Calculated properties

compound, space group, case, method, formation energy from the elements [eV/atom]
PdTaNbSe6, Cm, "sheet, 1 layer", PBE+D3(BJ), -0.57